Calculated properties

When a neutral N vacancy ($\mathrm{V_{N}}$) (site 2 of 3) in GaAl$_{2}$N$_{3}$ (Cmc2$_{1}$, no. 36) (48-atom host supercell) is calculated with PBEsol, the average outward displacement of the defect's nearest neighbors is -0.054 Å and the max. displacement of host atoms is 0.129 Å.
When the (11-20) surface of Al2AsBi (P3m1) (8.6 Å film) is calculated with AM05, the ionization potential is 4.5 eV.
When the (10-10) surface of MnCu (R-3m) (4.2 Å film) is calculated with PET-MAD-S 1.6 (machine-learned potential), the surface energy per unit area is 2.3 J m⁻².
We ran HSE06@PBE on a (11$\bar{2}$0)-oriented surface of ordered AlP$_{0.5}$As$_{0.5}$ (R3m, no. 160) (7.9 Å thick film) and found that its EA is 4.0 eV.
We ran WC on ZnPb (Pm$\bar{3}$m, no. 221) (remark: doubtful) and found that its electronic density of states near the Fermi level (within about 0.4 eV) is 0.452 states/eV per atom.
When a (010)-oriented surface of ordered PtGe$_{0.5}$Si$_{0.5}$ (P2$_{1}$/m, no. 11) (3.7 Å thick film) is calculated with PBEsol, the mean distance to the closest neighbouring atom is 2.438 Å, the vertical distance between the film's topmost and bottommost nuclei is 2.971 Å and the minimum interatomic distance is 2.406 Å.
We ran PBE+D3(BJ) on a neutral Te vacancy ($\mathrm{V_{Te}}$) (site 3 of 3) in ordered HfSe$_{0.5}$Te$_{1.5}$ (P3m1, no. 156) (24-atom host supercell) and found that its average outward displacement of the defect's nearest neighbors is 0.348 Å and its max. displacement of host atoms is 1.476 Å.
When a neutral Ga vacancy ($\mathrm{V_{Ga}}$) (site 1 of 3) in ordered Ga$_{0.5}$Al$_{0.5}$Sb (Cm, no. 8) (36-atom supercell, referenced to the pure elements) is calculated with LDA (remark: doubtful), the formation energy E$_{f}$ is 2.1 eV.
We ran revTPSS on a neutral H interstitial ($\mathrm{H_{i}}$) in monteponite (cadmium monoxide) (32-site supercell, μ_Cd at the Cd-rich limit) (remark: doubtful: it includes the strain energy of another functional's geometry) and found that its formation energy E$_{f}$ is 0.3 eV.
When ordered Sn$_{0.375}$Si$_{0.125}$Ge$_{0.5}$ (P$\bar{4}$3m, no. 215) is calculated with PBEsol, the bulk elastic modulus is 59 GPa.
When PtTe (P6$_{3}$/mmc, no. 194) is calculated with PBEsol, the E$_{f}$ is -0.2 eV/atom.
When the (110) surface of HfZr2N3 (I4/mmm) (6.8 Å film) is calculated with PET-OMAD-S (machine-learned potential), the surface energy per unit area is 1.4 J m⁻².
We ran PBEsol on ordered Na$_{0.5}$Li$_{0.5}$Cl (R$\bar{3}$m, no. 166) and found that its E$_{f}$ is -1.9 eV/atom.
We ran LDA on Ag on the Cu site ($\mathrm{Ag_{Cu}}$) (site 1 of 2) in kesterite CZGeSe (1 out of 8) and found that its substitutional energy is 0.3 eV.
When neutral Ta on the Ag site ($\mathrm{Ta_{Ag}}$) in AgTaS$_{3}$ (Cmcm, no. 63) (30-atom host supercell) is calculated with r²SCAN, the electronic density of states near the Fermi level (within about 0.4 eV) is 0.241 states/eV per atom.
We ran PBE0 on a neutral F interstitial ($\mathrm{F_{i}}$) in CuAu-ordered In$_{0.5}$Ga$_{0.5}$Sb (P$\bar{4}$m2, no. 115) (32-atom host supercell) and found that its total spin moment m$_{s}$ of the cell is 2.995 Bohr magnetons and its largest local magnetic moment (spin contribution) is 0.104 Bohr magnetons.
We ran PBEsol on the (010) surface of M-YTaO4 (C2/c) (16.6 Å film) and found that its EA is 3.5 eV.
We ran r²SCAN on neutral Ge on the C site ($\mathrm{Ge_{C}}$) (site 1 of 3) in Si$_{6}$C$_{5}$Ge (Pmm2, no. 25) (48-atom host supercell) and found that its average outward displacement of the defect's nearest neighbors is 0.296 Å and its max. displacement of host atoms is 0.407 Å.
We ran PBE on a (11$\bar{2}$0)-oriented surface of SrCuSb (P6$_{3}$/mmc, no. 194) (8.9 Å thick film) and found that its ionization potential is 3.6 eV.
We ran LDA on MgAl (R$\bar{3}$m, no. 166) and found that its electronic density of states near the Fermi level (within about 0.4 eV) is 0.421 states/eV per atom.
We ran PBE on a neutral Al vacancy ($\mathrm{V_{Al}}$) in Ti$_{4}$Al$_{2}$CN (P$\bar{3}$m1, no. 164) (32-atom host supercell) and found that its electronic density of states near the Fermi level (within about 0.4 eV) is 0.554 states/eV per atom.
When neutral Se on the S site ($\mathrm{Se_{S}}$) (site 4 of 4) in W$_{3}$S$_{4}$Se$_{2}$ (P3m1, no. 156) (36-atom host supercell) is calculated with PBE+D3(BJ), the average outward displacement of the defect's nearest neighbors is 0.029 Å and the max. displacement of host atoms is 0.032 Å.
We ran PBE on a (100)-oriented surface of epsilon-dititanium nitride (P4$_{2}$/mnm, no. 136) (12.4 Å thick film) and found that its electronic density of states near the Fermi level (within about 0.2 eV) is 0.898 states/eV per atom.
When a neutral Pd vacancy ($\mathrm{V_{Pd}}$) (6-fold site) in LaPd$_{5}$ (P6/mmm, no. 191) (36-atom host supercell) is calculated with rSCAN, the electronic density of states near the Fermi level (within about 0.4 eV) is 0.678 states/eV per atom.